According to HSE06 hybrid DFT, hexagonal LiCu2Sn [P63/mmc] (relaxed using the r2SCAN functional) has a Sharvin conductance per unit area through the (0001) plane of 0.576 ×10¹⁵ S/m², a Sharvin conductance per unit area through the (10-10) plane of 0.551 ×10¹⁵ S/m², a Sharvin conductance per unit area through the (11-20) plane of 0.551 ×10¹⁵ S/m² and a Sharvin conductance per unit area through the (10-11) plane of 0.561 ×10¹⁵ S/m².

At the DFT (PBEsol) level, orthorhombic TaIrSi [Pnma] (after r2SCAN structural relaxation, unit cell with b < a < c) shows a Sharvin conductance per unit area through the (001) plane of 0.139 ×10¹⁵ S/m², a Sharvin conductance per unit area through the (100) plane of 0.159 ×10¹⁵ S/m², a Sharvin conductance per unit area through the (010) plane of 0.200 ×10¹⁵ S/m², a Sharvin conductance per unit area through the (110) plane of 0.187 ×10¹⁵ S/m², a Sharvin conductance per unit area through the (101) plane of 0.152 ×10¹⁵ S/m² and a Sharvin conductance per unit area through the (011) plane of 0.192 ×10¹⁵ S/m².

At the HSE06 hybrid DFT level, trigonal YGaI [P-3m1] (relaxed using the r2SCAN functional) (remark: without dispersion, so weakly bound layers or chains may lie too far apart; its Fermi surface is small, so slight doping could change this greatly) shows a Sharvin conductance per unit area through the (0001) plane of 0.0208 ×10¹⁵ S/m², a Sharvin conductance per unit area through the (10-10) plane of 0.0533 ×10¹⁵ S/m², a Sharvin conductance per unit area through the (11-20) plane of 0.0530 ×10¹⁵ S/m² and a Sharvin conductance per unit area through the (10-11) plane of 0.0523 ×10¹⁵ S/m².

According to TASK, hexagonal LaCu2 [P6/mmm] (remark: not checked against measurements) has a Sharvin conductance per unit area through the (0001) plane of 0.515 ×10¹⁵ S/m², a Sharvin conductance per unit area through the (10-10) plane of 0.687 ×10¹⁵ S/m², a Sharvin conductance per unit area through the (11-20) plane of 0.713 ×10¹⁵ S/m², a Sharvin conductance per unit area through the (10-11) plane of 0.647 ×10¹⁵ S/m² and an orientation-averaged ballistic conductance per unit area of 0.661 ×10¹⁵ S/m².